Simulation summary

formula; symmetry; case; functional; m_e* [m_0]; observed
zincblende gallium monophosphide; #216; -0.8% biaxial strain in the (001) plane; DFT-PBEsol; 0.30; GaP (F-43m): electron mass = 0.25 m_e (n-type, cyclotron mass, B along [100], pulsed-field cyclotron resonance)
MgGeN2; R-3m; -; DFT-PBEsol; 0.39; -